DFT results

Si2CN4 in Aea2, S on N's site, on the 8b site with 1 C neighbours at a mean 1.21 Å / r2SCAN / Bader charge on S for defect charge state q = -1: -0.73 e / Bader charge on S for defect charge state q = -2: -0.84 e